Calculated properties

Zn in place of Ga at the 180° domain wall on (21-30) in wurtzite GaN (an IDB* with a kink every 2½ cells, whose step moves those kinks, charge -1, one defect per 87 Å² of wall) was studied in LDA on r2SCAN+rVV10 geometries (remark: not checked against measurements; uncorrected for its images' field, which can attract the wall), where its ΔE‡ of the domain-wall step through the defect, easier direction equals 1.082 eV, its energy barrier for the domain wall to step through the defect in the harder direction equals 1.084 eV, its largest overall uphill energy for the domain wall to get past the defect, easier of the two directions equals 1.244 eV and its largest overall uphill energy for the domain wall to get past the defect, harder of the two directions equals 1.286 eV.
180° domain wall on (010) in ferroelectric orthorhombic Pca2_1 Hf0.5Zr0.5O2 with Y substituted for Hf at the wall (tetragonal pattern not reversed, polar layers in register, cations ordered plane by plane alternating along c, biaxially strained -2% across the polar axis, charge -1, defect at (0, 0, 0) of the non-polar parent's unit cell, 53 Å² of wall per defect, wall moves with O kept in its cation tetrahedron) was studied in LDA on r2SCAN+rVV10 geometries (remark: not checked against measurements; the wall slides freely from some places; no true barrier, as the top lies below an end in this method; uncorrected for its images' field, which can attract the wall; may be far too low, as this method favours a form midway through the step), where its ΔE‡ of the domain-wall step through the defect, easier direction equals -0.051 eV.
Within HSE06 on r2SCAN+rVV10 geometries, phosphorus substituting for nitrogen at the 180-degree domain wall on (10-10) in wurtzite AlN (zigzag inversion domain boundary (IDB*), charge state q = 0, one defect per 185 Å² of wall, planar wall motion) (remark: not checked against measurements) is found to have a ΔE‡ of the domain-wall step through the defect, easier direction of 5.874 eV, an energy barrier for the domain wall to step through the defect in the harder direction of 5.933 eV, a largest overall uphill energy for the domain wall to get past the defect, easier of the two directions of 6.030 eV, a largest overall uphill energy for the domain wall to get past the defect, harder of the two directions of 6.070 eV and an intrinsic domain-wall motion barrier (no defect) for the same wall area of 5.947 eV.
the Fe_Ti–V_O defect dipole at a (100) 180° ferroelectric domain wall in tetragonal BaTiO3 (a and b fixed to the SrTiO3 lattice, charge state +1, defect pair at (0.5, 0.5, 0.5) and (0.5, 0, 0.5) in the nonpolar parent cell, wall area 65 Å² per pair, wall kept planar during motion) was studied in LDA on r2SCAN+rVV10 geometries (remark: not checked against measurements; sensitive to the k-mesh; uncorrected for its images' field, which can attract the wall; may not be converged with the cell's length), where its ΔE‡ of the domain-wall step through the defect, easier direction equals 0.249 eV, its energy barrier for the domain wall to step through the defect in the harder direction equals 0.249 eV, its largest overall uphill energy for the domain wall to get past the defect, easier of the two directions equals 0.356 eV and its largest overall uphill energy for the domain wall to get past the defect, harder of the two directions equals 0.356 eV.
Within r2SCAN+rVV10, Y in place of Hf at the 180° domain wall on (010) in polar orthorhombic (Pca21) HfO2 (with the tetragonal pattern kept and the polar layers in register, at +1% biaxial strain across the polar axis, charge -1, defect at (0, 0, 0) of the non-polar parent's cell, one defect per 53 Å² of wall, wall moving with oxygen staying in its cation tetrahedron) (remark: not checked against measurements; uncorrected for its images' field, which can attract the wall) is found to have a ΔE‡ of the domain-wall step through the defect, easier direction of 0.145 eV, an energy barrier for the domain wall to step through the defect in the harder direction of 0.205 eV, a largest overall uphill energy for the domain wall to get past the defect, easier of the two directions of 0.420 eV and a largest overall uphill energy for the domain wall to get past the defect, harder of the two directions of 0.437 eV.
B in place of Ga at the 180° domain wall on (11-20) in wurtzite GaN (the armchair inversion boundary, charge 0, one defect per 114 Å² of wall, wall moving held flat) was studied in LDA on r2SCAN+rVV10 geometries (remark: not checked against measurements), where its ΔE‡ of the domain-wall step through the defect, easier direction equals 2.266 eV, its energy barrier for the domain wall to step through the defect in the harder direction equals 2.266 eV, its largest overall uphill energy for the domain wall to get past the defect, easier of the two directions equals 2.521 eV, its largest overall uphill energy for the domain wall to get past the defect, harder of the two directions equals 2.522 eV and its intrinsic domain-wall motion barrier (no defect) for the same wall area equals 2.277 eV.